{"compound": "clean (110) facet of Mo", "system": "reaction toluidine → C7H8N* + H* (by C-H scission; toluidine = p-toluidine), slab cell with a surface area of 1.12 nm²", "method": "r2SCAN+rVV10", "remark": "not checked against measurements", "E(adsorbed products) − E(separated reactants), with the surface annealed [eV]": -4.35}
{"compound": "ligand dissociation step Ru[C(CH2)3](CO)(ad) → Ru(CO)(ad) + C(CH2)3(ad) at the (10-11) face of Ru", "system": "tmm: trimethylenemethane", "method": "rev-vdW-DF2", "remark": "this method puts whole depositions too far uphill", "ΔE_rxn (species adsorbed separately) [eV]": -0.12}